According to DFT (PBEsol), HfRuCoAl [Imm2, #44] has an electronic density of states near the Fermi level (within about 0.4 eV) of 0.242 states/eV per atom, a VRH shear modulus G of 107.5 GPa, a VRH-averaged elastic modulus E of 274.3 GPa, a Poisson's ratio (Voigt–Reuss–Hill average) of 0.275, an isotropic aggregate VP of 5.678 km/s and a vt (polycrystal) of 3.161 km/s.

According to HSE06 hybrid DFT, the (001) facet of inverse trirutile WV2O6 (film thickness 8.6 Å) (remark: doubtful) has an electron affinity of 3.08 eV.

According to r2SCAN meta-GGA, neutral antisite gold on the indium sublattice (Au_In) (site 1 of 2) in AuAg15In4 [P4/mmm, #123] (vs. pure elements, 40 atoms/cell) has a defect formation enthalpy ΔHf of -0.11 eV.

According to rSCAN, the (111) facet of fluorite-type UN2 (film thickness 9.0 Å) has an electron affinity of 4.67 eV.

At the PBEsol+DMFT level, Ru2Co2PtAl5 [P4mm] shows a largest persistent d-electron local moment in the paramagnet of 0.224 μ_B and a max. d-shell μ_inst of 1.367 μ_B.

According to TM, Ti2Rh2Ni2GaAl [P-4m2] has an electronic density of states near the Fermi level (within about 0.4 eV) of 0.843 states/eV per atom.

According to DFT (PBEsol), beryllium incorporated on the silicon sublattice (Be_Si) (site 4 of 8) in 24R-SiC (12.5% Be doping) (remark: doubtful) has a net spin magnetization integrated over the cell of 0.395 μ_B and a largest local magnetic moment (spin contribution) of 0.159 μ_B.

At the SG4 level, the (101) facet of MgV2Rh3 [P4/mmm, #123] (film thickness 10.9 Å) shows a work function Φ of 4.12 eV.

At the r2SCAN meta-GGA level, CaPd4Ge2 [P4_2/mnm, #136] shows an E_form of -0.68 eV/atom.

At the r2SCAN meta-GGA level, germanium incorporated on the arsenic sublattice (Ge_As) in Sc2Pt8As [P4/mmm, #123] (on 1 of 4 sublattice sites) shows a lattice parameter along the a axis of 3.982 Å, a c of 11.12 Å, a mean dopant-site bond length (CN = 8) of 2.530 Å and a relative variation of the volume per atom of -0.096 %.

At the r2SCAN+rVV10 level, a neutral phosphorus vacancy (V_P) (next to 4 Al) in InAl2N2P [Cm, #8] (supercell of 36 atoms) shows a net spin magnetization integrated over the cell of 1 μ_B and a largest local magnetic moment (spin contribution) of 0.103 μ_B.

At the HSE03 level, Al2GaPN2 [C2, #5] shows a calculated band-gap energy of 0.00 eV.